monoclinic Zn$_{3}$Sb$_{2}$ (C2/m), n-type conduction by HSE06+SOC -> maximum S²σ/τ at 300 K 4.7 ×10¹⁰ W/(m K² s), maximum S²σ/τ at 600 K 12 ×10¹⁰ W/(m K² s), maximum S²σ/τ at 900 K 33 ×10¹⁰ W/(m K² s)
A-type Lu$_{2}$O$_{3}$ (P$\bar{3}$m1) by r²SCAN -> phonon cutoff frequency 638 cm⁻¹, highest longitudinal-optic mode frequency at the Brillouin zone centre 638 cm⁻¹, centroid of the phonon DOS 306 cm⁻¹, Debye temperature from the mean phonon frequency 588 K, widest phononic band gap 0 cm⁻¹, vibrational zero-point energy 57.0 meV atom⁻¹ [measured: Lu2O3 (Mn2O3 type, Ia-3): Debye temperature = 376.1 K (polycrystal, 293 K, from elastic constants, 96% dense)]